{"compound": "H at an interstitial site near the interface between the WS₂ monolayer and its amorphous HfO₂ overlayer", "system": "monolayer WS₂, 0.4 Å from interface 1, O CN = 1 at q = +1, Hf CN = 1 at q = -1", "method": "HSE06+D3(BJ)", "remark": "one site in one model; one charge is only metastable; this method missed its lab check", "trap level Et(+1/0) measured from EV of the WS₂ monolayer [eV]": 3.97, "ε(+1/0) below the CBM of monolayer WS₂ [eV]": -1.90, "Fermi level above the amorphous HfO₂ VBM at which charge states +1 and 0 have equal formation energy [eV]": 5.22, "E_CBM(a-HfO₂) − ε(+1/0) [eV]": 0.33}